First-principles data

[PBEsol] tantalum pentoxide (Pmmn), (100) facet, film 3.8 angstroms in thickness: electron affinity (EA) = 3.83 eV [observed: Ta2O5 (phase not stated): electron affinity = 3.3 eV]
[PBE] AuCuCd2Pb2 (F222), (110) surface, 9.5 Å film: calculated energy band gap = 0.00 eV
[PBEsol] FeMnV2 (P4/mmm), (110) facet, film 8.0 angstroms in thickness: surface energy σ = 3.02 J m⁻²
[PBEsol] Ag5AuInSn (I2_12_12_1) (remark: doubtful): average DOS within approximately ±0.4 eV of the Fermi level = 0.311 states/eV per atom
[HSEsol] Al4P2AsSb (R3m), (11-20) surface, 6.0 Å film (remark: doubtful: the step to a band edge, which was taken from another method's bands, may not hold here): calculated energy band gap = 0.55 eV
[SevenNet-0 (machine-learned potential)] molybdenum trioxide (P4/nmm): single-crystal elastic constant C44 = 32.54 GPa, isotropic Poisson ratio (VRH) = 0.231, longitudinal wave velocity of the polycrystalline aggregate = 6.271 km s⁻¹, transverse wave speed c_T in a polycrystalline solid = 3.707 km s⁻¹, elastic Debye temperature θ_D = 497.6 K [observed: MoO3 (Pnma): Debye temperature = 340 K (calorimetric, specific heat)]
[PBEsol] Al4AsGaP4 (I-4) (remark: doubtful): average electron effective mass = 0.32 m_e
[PBEsol] Ga2N5Sb2Y (I-4m2): volume = 15.1 Å³ per atom
[r2SCAN] AsB6P5 (Cm), neutral antisite As on the P sublattice (As_P) (site 5 of 5), 36-atom simulation cell: average outward relaxation of the first-neighbor shell around the defect = 0.073 Å, maximum atomic displacement in the host lattice = 0.077 Å
[LDA] orthorhombic zirconium ruthenium phosphide, O at the P position (O_P), dopant: O, 25%: average DOS within approximately ±0.4 eV of the Fermi level = 0.634 states/eV per atom
[r2SCAN] AlGe2SbSe5 (P3m1) (remark: doubtful: it includes the strain energy of another functional's geometry): ΔE_f = -0.37 eV/atom
[HSE06@PBE] Ge3Si2Sn (Imm2), (010) facet, slab thickness 12.3 Å, H-passivated: calculated minimum direct energy gap = 1.185 eV
[PBEsol] TaVWSi6 (I4mm), (110) surface, 9.0 Å film: electron work function = 4.27 eV
[rev-vdW-DF2] CoTe4V (P-6m2), Mo at the vanadium position (Mo_V), 1 out of 4: energy of substitution = 0.27 eV
[RPBE] AsBrCu2 (P3m1): average DOS within approximately ±0.2 eV of the Fermi level = 0.325 states/eV per atom, mean carrier speed at the Fermi energy = 5.341 10⁵ m/s
[rSCAN] AlGaInO6Sc (R3): volume = 10.4 Å³ per atom
[PET-OMAD-S (machine-learned potential)] Cd3MgS2Te2 (R3m): lowest ω_opt(Γ) (< 0 if imaginary) = 24.54 cm^-1
[LDA] TaNbRu6 (C2/m), neutral Ta vacancy, 32-atom cell, from the pure elements: energy of formation = 4.14 eV
[PBEsol] dihafnium sulfide (P6_3/mmc), neutral S vacancy (V_S), 24-atom simulation cell: average outward relaxation of the first-neighbor shell around the defect = -0.084 Å, maximum atomic displacement in the host lattice = 0.086 Å
[GFN1-xTB (tight binding)] C3GeSi4 (Pmm2): average DOS within approximately ±0.4 eV of the Fermi level = 0.113 states/eV per atom
[PBEsol] C2SiW (P6_3mc), neutral antisite W on the Si sublattice (W_Si), 32-atom simulation cell: average DOS within approximately ±0.4 eV of the Fermi level = 0.416 states/eV per atom
[PBE] FeMnNiPd (Ama2), (100) facet, film 4.3 angstroms in thickness: magnetic moment = 2.13 μ_B/atom
[r2SCAN] Mo3WSi8 (Immm), (010) surface, 11.8 Å film: calculated energy band gap = 0.00 eV
[LDA] Hf4N5Ti (I4/mmm), neutral O in an interstitial position (O_i), 50-atom simulation cell: average DOS within approximately ±0.4 eV of the Fermi level = 0.300 states/eV per atom
[PBE] cubic perovskite rubidium zinc fluoride (Pm-3m), neutral Zn vacancy (V_Zn), 35-atom simulation cell: calculated maximum bandgap in the neighbourhood of the Fermi energy = 4.479 eV, calculated E_gap (HOMO-LUMO) = 0.000 eV
[PBE] N2TiZr (Pmmn), (010) facet, film 6.7 angstroms in thickness: electron work function = 2.54 eV
[PBE] molybdenum disulfide, neutral antisite Mo on the S sublattice (Mo_S) in a sheet, 36-atom simulation cell: calculated maximum bandgap in the neighbourhood of the Fermi energy = 0.663 eV, calculated E_gap (HOMO-LUMO) = 0.276 eV
[LDA] Br3CsV (P6_3/mmc) (remark: not the ground state): magnetic moment = 0.60 μ_B/atom
[PBE] AgIn3Ni (P3m1): average DOS within approximately ±0.2 eV of the Fermi level = 0.286 states/eV per atom
[LDA] CuGaI4 (C2/m), sheet, 2 layers: electron work function = 5.09 eV
[SevenNet-l3i5 (machine-learned potential)] Al3N8Sc5 (P-6m2), neutral N vacancy (V_N) (site 2 of 5), 48-atom simulation cell, with respect to the elemental phases: energy of formation = 3.24 eV
[r2SCAN+rVV10] Cu, (001) film, about 14 Å thick, with Ru for the outermost Cu: electron work function = 5.39 eV